In2GaS (space group Cmcm), -3% biaxial strain in the (010) plane by GGA-PBEsol → electronic DOS in a window of about ±0.2 eV centered on the Fermi energy 0.370 states/eV per atom, mean in-plane stress σ∥ (positive = tensile) -2.094 GPa
Al2Se3S2 (space group No. 8), +2% uniaxial strain along [010] by HSE → volume per atom 24.5 A^3/atom
Mg2ZnCdO4 (space group C2/m) by r²SCAN → volume per atom 10.4 A^3/atom
TiAg2Al5 (space group No. 139) by r²SCAN → electronic DOS in a window of about ±0.2 eV centered on the Fermi energy 0.240 states/eV per atom, modulus of rigidity (Hill average) 64.17 GPa, polycrystalline Young's modulus (Hill) 160.6 GPa, second-order elastic constant C11 192.6 GPa, second-order elastic constant C12 76.30 GPa, second-order elastic constant C13 75.93 GPa
TaMo2Si2C5 (space group No. 156) by r²SCAN → electronic DOS in a window of about ±0.2 eV centered on the Fermi energy 0.447 states/eV per atom
Ti2Cd (space group No. 194) by GGA-PBEsol → transverse sound velocity vt of the polycrystalline aggregate 2.552 km/s, Debye temperature from elastic constants 325.6 K
Nb2AlMo (space group No. 225) by PBEsol+DMFT → maximum long-time d-shell magnetic moment in the paramagnetic phase 0.172 Bohr magnetons, maximum instantaneous local moment of a d shell 1.751 Bohr magnetons, m*/m_band 1.123
C22H14N2O2S (space group C2/c) by PBE0-1/3 → calculated band gap 3.84 eV
NpO2F2 (space group R-3m), +1% uniaxial strain along [11-20] by HISS → largest single-site spin moment (m_max) 0.822 Bohr magnetons
cinnabar (mercury sulfide) (space group No. 154), at 0.5 GPa by r2SCAN+D3(BJ) → hole eff. mass (directional harmonic avg.) 1.139 m₀
BaSbAs2 (space group No. 12) by GGA-PBEsol → formation energy -0.63 eV per atom
PtPd2Sn (space group No. 123) by PET-MAD-S 1.6 (machine-learned potential) → modulus of rigidity (Hill average) 55.10 GPa, polycrystalline Young's modulus (Hill) 146.8 GPa, highest Gamma-point phonon wavenumber of the calculated cell 200.8 cm-1, Voigt-Reuss-Hill Poisson ratio ν_VRH 0.332, longitudinal wave speed cL in a polycrystal 4.018 km/s, transverse sound velocity vt of the polycrystalline aggregate 2.014 km/s
MgCd4Te5 (space group No. 160) by GGA-PBEsol → calculated band gap 0.86 eV
HfZr4Zn5 (space group No. 123) by r²SCAN → formation energy -0.31 eV per atom
HfZrCo4 (space group P-3m1) by GGA-PBEsol → electronic DOS in a window of about ±0.4 eV centered on the Fermi energy 1.257 states/eV per atom, spin polarization near the Fermi level -17.11 %, largest single-site spin moment (m_max) 0.667 Bohr magnetons
Cu2ZnIn2Se5 (space group No. 8) by MACE-MPA-0+D3(BJ) (machine-learned potential) → modulus of rigidity (Hill average) 19.54 GPa, polycrystalline Young's modulus (Hill) 53.01 GPa, Voigt-Reuss-Hill Poisson ratio ν_VRH 0.356, longitudinal wave speed cL in a polycrystal 3.940 km/s, transverse sound velocity vt of the polycrystalline aggregate 1.861 km/s, Debye temperature from elastic constants 216.0 K